Simulation summary

cubic V₂SiS₄ [Fd3̄m] by DFT (r2SCAN) => calculated density 3.48 g/cm^3, formation energy with respect to competing phases 67 meV atom⁻¹, cohesive energy per atom 4.72 eV atom⁻¹
Y2ZrGeSe6 [P-1] by r2SCAN+rVV10 => cell volume per atom 24.4 Å^3/atom
trigonal GaGeSb [P3̄m1] by r2SCAN+rVV10 => shear modulus 36 GPa, Young's modulus (Y) 90 GPa
V4CrRh [P63/mmc] by DFT (r2SCAN) (remark: the magnetic order is undecided) => max. atomic moment 0.36 Bohr magnetons, magnetization 0.07 T, modulus of the electron spin polarization P(E_F) 26 %
trigonal Ti₁₃Ga₃B₂₀ [P3̄m1] by DFT (r2SCAN) => total magnetic moment per atom 0.00 Bohr magnetons per atom
trigonal BaMgVF₆ [P312] by r2SCAN+U (remark: the magnetic order is undecided) => max. atomic moment 2.28 Bohr magnetons, magnetization 0.25 T, FM stabilisation energy against the most favourable competing order 0.0 meV per magnetic atom
monoclinic TiW₃N₄ [C2] by DFT (r2SCAN) => computed band-gap energy 0.00 eV
monoclinic TcNi₂B₂ [C2/m], (201̄) facet, without spin polarization by DFT (r2SCAN) => work function φ 4.56 eV
Ti2Co3CuGa2 [P42/mcm] by DFT (r2SCAN) => ΔH_f -0.43 eV atom⁻¹
hexagonal TaMoMn₃Si [P6₃mc], j: 0.6, double counting: fixed, bands: r2scan, kelvin: 600 by r2SCAN+DMFT at 600 K with J = 0.6 eV and a fixed double counting, paramagnetic => computed paramagnetic-phase band gap from dynamical mean-field theory 0.0 eV, largest long-lived local moment along one axis in paramagnetic DMFT 0.62 Bohr magnetons, largest single-axis instantaneous local moment from dynamical mean-field theory 1.94 Bohr magnetons
tetragonal Nb₂MoSi₂ [P4/mbm] by DFT (r2SCAN) => cell volume per atom 15.3 Å^3/atom
monoclinic BiAl₂Se₅ [P2₁/c] by r2SCAN+rVV10 => cell volume per atom 28.2 Å^3/atom
triclinic Cu₃NiO₅ [P1] by r2SCAN+U => calculated density 6.31 g/cm^3, formation energy with respect to competing phases 35 meV atom⁻¹, density of states at the Fermi level 0.27 per eV per atom
orthorhombic NbMoMn₃P₅ [C222₁] by r2SCAN+rVV10 => ΔH_f -0.65 eV atom⁻¹
TaCrC [R-3m] by DFT (r2SCAN) => cell volume per atom 12.5 Å^3/atom
triclinic TiNbSn₂ [P1] by DFT (r2SCAN) => calculated density 7.75 g/cm^3, formation energy with respect to competing phases 17 meV atom⁻¹, cohesive energy per atom 4.66 eV atom⁻¹, density of states at the Fermi level 0.33 per eV per atom